DFT results

HfZrO4 (Pc), Mg on Hf's site next to interstitial H, net spin 1 μB at charge 0 and 0 μB at charge -1, in a metastable form at charge -1
functional: HISS
remark: one charge is never the lowest (negative U); such barriers missed their lab check, and real ones can be far lower
electron capture barrier Eb (classical, CCD, initial charge state q = 0): 2.13 eV
ΔEb for e⁻ capture (Marcus), initial charge state 0: 1.85 eV

zinc-blende GaAs (F-43m), Sn on Ga's site next to a vacancy of Ga, net spin 1 μB at charge -1 and 0 μB at charge -2
functional: HSE06
remark: from an extrapolated curve; such barriers missed their lab check, and real ones can be far lower
electron capture barrier Eb (classical, CCD, initial charge state q = -1): 0.27 eV
ΔEb for e⁻ capture (Marcus), initial charge state -1: 0.62 eV
hole capture barrier from Marcus theory (initial charge state -2): 0.14 eV

α-Al2O3 (R-3c), point defect Re(Al), spin-polarized, total moment 2 μB at charge state +2 and 3 μB at charge state +1
functional: HSE06
remark: such barriers missed their lab check, and real ones can be far lower
classical hole capture barrier at charge +1 from the configuration coordinate diagram: 0.21 eV
hole capture barrier from Marcus theory (initial charge state +1): 0.15 eV

bixbyite In2O3 (Ia-3), Os on In's site, on the In site with 6 O neighbours at a mean 2.18 Å, net spin 3 μB at charge +2 and 2 μB at charge +1
functional: DD-r2SCAN
remark: the host also self-traps holes; such barriers missed their lab check, and real ones can be far lower
classical hole capture barrier at charge +1 from the configuration coordinate diagram: 1.04 eV
hole capture barrier from Marcus theory (initial charge state +1): 1.01 eV

c-BN, vanadium atom occupying a B lattice site, spin-polarized, total moment 0 μB at charge state +2 and 1 μB at charge state +1
functional: DD-r2SCAN
remark: such barriers missed their lab check, and real ones can be far lower
classical hole capture barrier at charge +1 from the configuration coordinate diagram: 0.00 eV
hole capture barrier from Marcus theory (initial charge state +1): 0.00 eV

HfO4Si (I41/amd), point defect N(O), spin-polarized, total moment 1 μB at charge state 0 and 0 μB at charge state -1
functional: r2SCAN
remark: from an extrapolated curve; such barriers missed their lab check, and real ones can be far lower
classical hole capture barrier at charge -1 from the configuration coordinate diagram: 0.11 eV

monoclinic HfO2 (P21/c), H(i)-O(i) pair, N↑ − N↓ equivalent to 1 μB at q = +2 and 0 μB at q = +1, higher-lying local minimum at q = +2
functional: HISS
remark: the pair isn't bound at some charges; the carrier changes its orbital on the way; one charge is only metastable; the host also self-traps holes; such barriers missed their lab check, and real ones can be far lower
classical hole capture barrier at charge +1 from the configuration coordinate diagram: 0.13 eV

InGaZnO4 (P2/m), Sn on Ga's site next to a vacancy of Ga, with its cations ordered, net spin 1 μB at charge -1 and 0 μB at charge -2
functional: DD-r2SCAN
remark: one charge is never the lowest (negative U); such barriers missed their lab check, and real ones can be far lower
electron capture barrier Eb (classical, CCD, initial charge state q = -1): 0.11 eV
ΔEb for e⁻ capture (Marcus), initial charge state -1: 0.18 eV
hole capture barrier from Marcus theory (initial charge state -2): 0.12 eV